Relaxed structures from a DFT study of gaseous BMe2(NiPr2); name: (diisopropylamino)dimethylborane

They can include metastable forms and fragments. An ion may have rearranged or come apart. Learned potentials proposed many of the starting structures.

The neutral form of BMe2(NiPr2) (1 B, 8 C, 20 H and 1 N atoms, singlet), relaxed in ωB97X-D3(BJ):
30
pbc="F F F"
B 0.174 -0.102 -1.465
C 1.424 -0.766 -2.209
H 1.549 -1.831 -1.946
H 2.376 -0.268 -1.952
H 1.319 -0.714 -3.304
C -0.947 0.484 -2.431
H -1.294 -0.326 -3.097
H -0.479 1.227 -3.101
H -1.833 0.95 -1.985
C -2.303 -0.229 0.551
C -0.981 0.523 0.734
C -1.108 2.036 0.533
N 0.12 -0.065 -0.057
C 1.208 -0.633 0.759
C 0.737 -1.816 1.611
C 1.925 0.432 1.594
H -2.691 -0.143 -0.473
H -2.166 -1.298 0.771
H -3.067 0.169 1.238
H -0.706 0.386 1.79
H -0.147 2.53 0.74
H -1.406 2.295 -0.492
H -1.864 2.451 1.22
H 1.946 -1.029 0.052
H 0.264 -2.583 0.979
H 0.01 -1.512 2.381
H 1.592 -2.276 2.131
H 1.268 0.87 2.363
H 2.288 1.248 0.95
H 2.79 -0.009 2.114

The cation of BMe2(NiPr2) (1 B, 8 C, 20 H and 1 N atoms, charge +1, doublet), relaxed in ωB97X-D3(BJ):
30
pbc="F F F"
B 0.687 1.012 -0.127
C 1.998 1.112 0.712
H 2.838 0.874 0.031
H 2.069 0.44 1.578
H 2.169 2.151 1.034
C 0.191 2.112 -1.114
H -0.29 2.901 -0.504
H 1.044 2.602 -1.608
H -0.537 1.787 -1.869
C -1.153 0.725 2.067
C -1.341 -0.22 0.884
C -2.56 0.148 0.018
N -0.155 -0.227 0.027
C 0.2 -1.46 -0.677
C 1.09 -2.308 0.251
C 0.87 -1.152 -2.013
H -2.057 0.705 2.693
H -1.011 1.767 1.735
H -0.298 0.431 2.692
H -1.467 -1.256 1.24
H -3.467 0.031 0.629
H -2.651 -0.508 -0.859
H -2.503 1.193 -0.32
H -0.747 -2.001 -0.841
H 2.069 -1.831 0.402
H 0.618 -2.474 1.23
H 1.252 -3.287 -0.223
H 1.122 -2.095 -2.518
H 1.812 -0.597 -1.875
H 0.21 -0.576 -2.676

The neutral form of BMe(NiPr2) (1 B, 7 C, 17 H and 1 N atoms, doublet), relaxed in ωB97X-D3(BJ):
26
pbc="F F F"
B 1.542 -0.703 -0.468
C 2.886 -0.701 0.353
H 2.751 -1.206 1.327
H 3.711 -1.208 -0.167
H 3.215 0.332 0.566
C -0.599 0.486 -2.329
C -0.856 -0.245 -1.012
C -1.263 -1.701 -1.237
N 0.32 -0.156 -0.118
C 0.119 0.546 1.166
C -0.23 2.022 0.959
C -0.898 -0.173 2.055
H -1.491 0.456 -2.975
H -0.335 1.538 -2.147
H 0.238 0.011 -2.866
H -1.689 0.262 -0.503
H -2.165 -1.764 -1.866
H -0.448 -2.247 -1.738
H -1.47 -2.201 -0.278
H 1.09 0.508 1.68
H 0.537 2.52 0.348
H -0.291 2.541 1.929
H -1.203 2.146 0.457
H -1.906 -0.166 1.612
H -0.965 0.322 3.037
H -0.6 -1.221 2.215

The cation of BMe(NiPr2) (1 B, 7 C, 17 H and 1 N atoms, charge +1, singlet), relaxed in ωB97X-D3(BJ):
26
pbc="F F F"
B 0.315 -1.202 0.599
C 0.657 -2.515 1.258
H 1.654 -2.478 1.727
H -0.083 -2.715 2.052
H 0.616 -3.347 0.538
C -1.87 -0.047 1.603
C -1.197 0.717 0.468
C -2.132 0.964 -0.708
N 0.01 -0.051 0.027
C 0.891 0.467 -1.069
C 2.022 -0.534 -1.287
C 1.4 1.863 -0.735
H -2.25 -1.023 1.257
H -2.731 0.521 1.982
H -1.185 -0.198 2.455
H -0.818 1.674 0.857
H -2.467 0.013 -1.151
H -3.019 1.509 -0.354
H -1.664 1.575 -1.493
H 0.262 0.499 -1.972
H 2.657 -0.213 -2.125
H 2.67 -0.603 -0.397
H 1.638 -1.536 -1.543
H 0.584 2.595 -0.649
H 1.974 1.858 0.204
H 2.064 2.205 -1.542

The anion of BMe(NiPr2) (1 B, 7 C, 17 H and 1 N atoms, charge -1, singlet), relaxed in ωB97X-D3(BJ):
26
pbc="F F F"
B 1.597 -0.788 -0.621
C 2.816 -0.64 0.438
H 2.58 -1.127 1.412
H 3.743 -1.101 0.07
H 3.052 0.428 0.653
C -0.646 0.504 -2.335
C -0.846 -0.243 -1.013
C -1.305 -1.683 -1.258
N 0.364 -0.192 -0.17
C 0.174 0.495 1.11
C -0.169 1.984 0.945
C -0.836 -0.212 2.027
H -1.559 0.466 -2.957
H -0.387 1.56 -2.149
H 0.196 0.039 -2.872
H -1.659 0.271 -0.47
H -2.216 -1.71 -1.885
H -0.488 -2.229 -1.754
H -1.519 -2.189 -0.301
H 1.142 0.455 1.625
H 0.601 2.481 0.335
H -0.216 2.488 1.928
H -1.143 2.132 0.449
H -1.854 -0.209 1.602
H -0.885 0.283 3.014
H -0.535 -1.261 2.177
